DFT results

cubic indium germanate, substitutional P impurity at the O site (2-fold site), 1 in every 28 substituted by GGA-PBEsol (remark: doubtful) -> substitution energy 6.19 eV
MgCd4S3Se2 in Cm by HSE06 -> theoretical band gap 1.94 eV